compound	space group	case	theory	remark	result
rhombohedral YOF	No. 166	point defect Si(F)	HSE06	this charge state isn't settled	nearest-neighbour distance d_NN of Si (neighbour: Y), charge -4 2.50 Å; magnitude of the Si displacement from its lattice site for defect charge -4 0.85 Å
Ti segregated at the Σ5 (310)[001] symmetric tilt grain boundary in fcc Al	-	on an Al site at a distance of 3.0 Å from the grain boundary plane, 1 solute atom per 1.01 nm² of boundary	r2SCAN	this method missed its lab check; may depend on the cell's size	impurity segregation energy with respect to the substitutional position in bulk Al (negative = attractive) 0.02 eV
the gas-phase ion-pair formation e⁻ + SnMeI → SnI⁺ + CH3⁻ + e⁻	-	-	CCSD(T)//ωB97X-D3(BJ)	not checked against measurements	thermodynamic threshold energy at 0 K 9.22 eV
interstitial molecular O2 in amorphous gallium zinc oxide (Ga:Zn = 5:1)	-	void-edge site that at charge 0 holds triplet O2 bound end-on to Zn, O–Zn = 2.46 Å, distal O not bonded to a metal	HSE06 (relaxed in HSE06)	a learned potential made the glass; not checked against measurements, and a related check on crystals missed; one site in one model	transition level ε(0/-2) measured down from the CBM 1.10 eV; transition level ε(0/-1) measured down from the CBM 1.17 eV; transition level ε(-1/-2) measured down from the CBM 1.03 eV
bare Mo(110)	-	C atom (in C11H13Hf; bonded to H, 2 C and Hf; one of 9 alike) of reacted HfCp2Me2 (split into C11H13Hf (on Mo) and CH3 (on Mo)), coverage 0.89 per nm²	r2SCAN ΔSCF on r2SCAN+rVV10 geometries	not checked against measurements; other products may be lower	core-level C 1s binding-energy shift (relative to C bonded to H, 2 C and Hf in gaseous HfCp2Me2, after adding the adsorbate-free surface's work function) -0.65 eV; initial-state part of the C 1s shift (relative to C bonded to H, 2 C and Hf in gaseous HfCp2Me2, after adding the adsorbate-free surface's work function) 1.56 eV; final-state (screening) part of the C 1s shift (relative to C bonded to H, 2 C and Hf in gaseous HfCp2Me2, after adding the adsorbate-free surface's work function) -2.21 eV
Rh on Ru's site in amorphous Ru37Ta37N26	-	mean over sites	r2SCAN	a learned potential made the glass	Bader charge on the Rh atom -0.66 e; Bader region volume of the Rh atom 16.6 Å3; m_Rh 0.0 μB; separation of the rhodium atom from its closest neighbor 2.30 Å
α-As2Te3	-	point defect B(As), at the 4i position with 6 Te nearest neighbours at 2.88 Å on average	DD-RSH-CAM	this charge state isn't settled	nearest-neighbour distance d_NN of B (neighbour: Te), charge 0 2.24 Å; magnitude of the B displacement from its lattice site for defect charge 0 1.10 Å
aqueous cleavage of the In-O bond of In(OH)2(H2O)-OZn(OH)(H2O)2 (a cluster model of an oxide of In, Ga, Zn or Sn, such as IGZO or ITO) by HF	-	extra explicit waters: 3, etchant: 1 M, path: new group binds to the metal first	ωB97M-V/C-PCM//B3LYP-D4	this method missed its lab check; includes the metal's uptake of water; the metal may hold too few waters; forms with a further bridge, which can be much lower, were left out	G_rel of the product complex (25 °C, reference: infinitely separated reactants) -8.9 kJ mol⁻¹
Ru(0001)-(2×2) with 0.25 ML of O in hcp sites	-	surface O atom (bonded to 3 Ru, and to Al of the adsorbate; 0.1 Å above the adsorbate-free surface's top heavy atom) beside intact adsorbed AlCl3, adsorbed at an areal density of 0.99/nm²	PBEsol ΔSCF on r2SCAN+rVV10 geometries	its lab check passed, but had no case like this	Fermi-referenced O 1s XPS binding energy calibrated to a single measured peak 531.04 eV
monoclinic ZrO2	No. 14	point defect C(i), charge +1, spin 1/2, about C1 symmetry, nucleus: Zr with 7 O at 2.04 to 2.26 Å, 3.02 Å from the atom with the most spin	DD-PBE0 on HSE06 geometries	this charge is never the stable one; the isotropic part is numerically unsure by about 3 MHz; the isotropic part lacks core polarization	⁹¹Zr Fermi contact term A_iso -19.8 MHz
surface reaction Ti(N(CH3)2)(NH)(ads) → Ti(NH)(ads) + N(CH3)2(ads) on TiN(100) with mixed N/Ti termination	-	-	RPBE//rev-vdW-DF2	this method puts whole depositions too far uphill	reaction energy with each species adsorbed separately 1.40 eV
amorphous In-Zn-O with In:Zn = 1:2	-	O atom (bonded to 3 In and 1 Zn; 3.82 Å from the defect) at interstitial H (charge +1; as a hydroxyl; nearest metals Zn at 2.3 Å, Zn at 2.4 Å, In at 2.4 Å, Zn at 2.4 Å and In at 2.8 Å)	r2SCAN	not checked against measurements; a learned potential made the glass; without the cell's charged background, about 0.2 eV higher per unit of positive charge; with the core hole its sign may differ	O 1s binding energy shift in the initial-state approximation, relative to the O mean in the pristine film 0.41 eV; defect-induced initial-state shift in the O 1s binding energy of the same atom 0.12 eV
AlN(0001), with three F for every four top Al atoms	-	reaction Al* + F* + SiCl4(g) → AlCl* + SiFCl3(g) at a top Al atom (originally bonded to 3 N and 3 F), 1.33 nm² cell	r2SCAN+rVV10	not checked against measurements; the polar slab has an unscreened field	energy change on ligand uptake -0.57 eV
rutile GeO2	No. 136	point defect W(Ge), charge-state-specific ground-state geometry	HSE06	the supercell may bias an open shell's anisotropy; not checked against measurements	change in defect formation energy at -1.5% volumetric strain under hydrostatic deformation, charge state +1, Fermi level at the VBM 134 meV; change in defect formation energy at +1.5% volumetric strain under hydrostatic deformation, charge state +1, Fermi level at the VBM -127 meV; E_form(ε_biax = -2%) − E_form(ε_biax = 0), (001) plane, q = +1, E_F = E_V 114 meV; E_form(ε_biax = +2%) − E_form(ε_biax = 0), (001) plane, q = +1, E_F = E_V -82 meV; strain-induced shift in formation energy for charge state q = +1 with E_F at the valence band maximum, uniaxial stress along [100], ε = -1% 7 meV; strain-induced shift in formation energy for charge state q = +1 with E_F at the valence band maximum, uniaxial stress along [100], ε = +1% -20 meV
splitting of the Si–O linkage of Si(NH2)(OH)2-OSiH3 (a molecular model of silicon oxynitride) by HF acting with the H3O⁺ cation in aqueous media	-	3 additional explicit water molecules, 1 M preassociated etchant, associative pathway	B3LYP-D4/C-PCM	this method missed its lab check; probably overstates the barrier, as another protonated group would leave first	rise in G at 25 °C evaluated between the same two points as the ωB97M-V barrier 43.9 kJ mol⁻¹
amorphous WO3 with 4.1 OH per nm² (a model of tungsten's native oxide)	-	reaction Ru(tmm)(CO)3 → Ru(tmm)(CO)2* + CO (Ru(tmm)(CO)3 = tricarbonyl(trimethylenemethane)ruthenium) at a full inhibitor layer of butylphosphonic acid (bound by BuPO3H2 + OH* → PC4H10O3* + H2O; 1.4 per nm²), 1.46 nm² cell, gas at 10 Pa	transition-state theory on HSE06-D3(BJ)//r2SCAN+rVV10	not checked against measurements; an unconfirmed saddle; one patch of a glass that a learned potential made; with estimated vibrations	log10[k(250 °C)/s⁻¹] for the adsorbed precursor state reacting -3.8
Ta2C	P-3m1	Al on C's site	r2SCAN	not checked against measurements	solution energy of Al relative to bulk Al and diamond 6.71 eV
the product complex of the gas-phase protolysis Ru(EtCp)2 + HCl → Ru(EtCp)Cl + EtCpH	-	singlet; EtCpH: 1-ethylcyclopentadiene	PBE0-D3(BJ)//ωB97X-D3(BJ)	not checked against measurements	relative enthalpy at 298 K (vs. separated reactants) 29.5 kJ mol⁻¹
gas-phase reaction Mn(EtCp)2 + NH3 → Mn(EtCp)(NH2) + EtCpH	-	-	transition-state theory on r2SCAN-D4//PBE0-D3(BJ)	not checked against measurements; the functionals disagree widely; a ground state's spin is unsure; the products need a change of spin; the barrier from the reactants' complex may be much higher	log10(k_obs/s⁻¹) under pseudo-first-order conditions, 100 Pa co-reactant, 200 °C -14.8; log10(k_obs/s⁻¹) under pseudo-first-order conditions, 100 Pa co-reactant, 300 °C -11.8; log10(k_obs/s⁻¹) under pseudo-first-order conditions, 100 Pa co-reactant, 400 °C -9.6
wurtzite GaN with B on 4.17% of the cation sites	-	(0001) film at +2% biaxial strain, one quasi-random Ga46B2N48 cell, lowest unconstrained path found for polarization reversal in 48 formula units	r2SCAN+rVV10	not checked against measurements	activation barrier for ferroelectric switching 105.6 meV per formula unit
oxygen vacancy near the a-La2O3/a-SiO2 interface	-	3.1 Å into the amorphous La2O3 from interface 1, total charge +1, reaction: H in the O vacancy → the vacancy + H on a nearby anion	r2SCAN + harmonic transition-state theory	one path at one site in one model; a lower spin state wasn't relaxed; only H's modes are counted; no tunnelling; not checked against measurements	hydrogen-to-deuterium isotope effect on the forward reaction rate at 125 °C 1.4; hydrogen-to-deuterium isotope effect on the forward reaction rate at 400 °C 1.4
SiHF2 adsorbed on Si-terminated MnP-type RhSi(011) (axes b < a < c)	-	-	RPBE//rev-vdW-DF2	the same calculation in rev-vdW-DF2 missed its lab check	formation energy w.r.t. HF(g) + SiH4(g) + H2(g) -2.82 eV
unimolecular decomposition LaCl3(NH3)⁻ → Cl + LaCl2(NH3)⁻ in vacuum	-	-	ωB97M-V//ωB97X-D3(BJ)	not checked against measurements	0 K dissociation energy 5.42 eV
the gas-phase ligand exchange SiH3N(CH3)2 + BCl3 → SiH2ClN(CH3)2 + BHCl2	-	-	ωB97X-D3(BJ)	-	length of the newly formed Si–Cl bond in the first product 2.07 Å; MBO(Si–Cl) for the new bond in the first product 1.11; q_Hirshfeld(Si) in product 1 0.36 e; length of the new boron–hydrogen bond in the second reaction product 1.19 Å; Mayer bond order of the new B-H bond in the second product 0.98; B Hirshfeld charge (product 2) 0.16 e